Calculated properties

* NbAuLi (Cmme, no. 67): HISS computed band gap 0.00 eV
* MgRuPdIn (F-43m), -2.4% biaxial strain in the (111) plane, other dimensions held: PET-OMAD-S (machine-learned potential) strain energy 20.62 meV per atom, average of the two in-plane principal stresses (tension taken as positive) -9.281 GPa
* YNbN₂ (P6₃/mmc, no. 194), (0001) biaxial strain, ε_∥ = +4.5%, ε_⊥ = 0: r2SCAN (remark: without LO-TO splitting) ω_max(Γ) 617 cm⁻¹
* ZnTe (P6₃/mmc, no. 194): HSE12 computed band gap 0.00 eV; vs observed: ZnTe (phase not stated): band gap = 2.26 eV (300 K, direct; zincblende and wurtzite not distinguished)
* Fe6BSi2 (P-62m): PBEsol computed band gap 0.00 eV
* Y₂HfTi₃Ir₄ (C222, no. 21), uniaxial ε_[100] = +1.6%, ε_⊥ = 0: r2SCAN (remark: without LO-TO splitting) ω_max(Γ) 315 cm⁻¹
* Mg₂HfZr₃In₆ (I4mm, no. 107), at a pressure of 4.5 GPa: TM cell volume per atom 20.5 Å^3/atom
* Zn₄InGaO₇ (P6₃/mmc, no. 194), (0001) plane strained biaxially by -2.4%: MACE-MPA-0 (machine-learned potential) cell volume per atom 12.0 Å^3/atom
* MgCd₂Se₃ (Cmc2₁, no. 36), (001) plane strained biaxially by -1%: PBEsol (remark: without LO-TO splitting) ω_max(Γ) 281 cm⁻¹
* Hf₃MoSi₂ (Cmmm, no. 65): PET-OMAD-S (machine-learned potential) (remark: without LO-TO splitting) ω_max(Γ) 336 cm⁻¹
* Mg3PBrI2 (Pm): LDA (remark: doubtful) hole effective mass (harmonic mean over directions) 0.592 m_0
* Li₅HBr₃F (Cm, no. 8): HSE06 (remark: without LO-TO splitting) ω_max(Γ) 1007 cm⁻¹
* TaSe2 (R-3m), -1.5% uniaxial strain along [11-20]: rev-vdW-DF2 density of states within about 0.2 eV of the Fermi energy 0.550 states/eV per atom, avg. Fermi velocity v_F 4.948 10⁵ m/s
* TaNbWRu (P4mm): PBEsol incompressibility 261 GPa
* MgZn₂S₃ (I4̄m2, no. 119), at a pressure of 1 GPa: PBEsol softest optical mode frequency at q = 0 (negative if unstable) 83.64 cm⁻¹, orientation-averaged phonon thermal conductivity at room temperature 15.87 W/mK, 300 K lattice thermal conductivity (LTC) transverse to the c axis 17.66 W/mK, direction-averaged lattice contribution to the thermal conductivity at room temperature with every element isotopically pure 16.50 W/mK
* YSc₃O₈ (Cm, no. 8), (010) biaxial strain, ε_∥ = +1.6%, ε_⊥ = 0: PBEsol (remark: without LO-TO splitting) ω_max(Γ) 907 cm⁻¹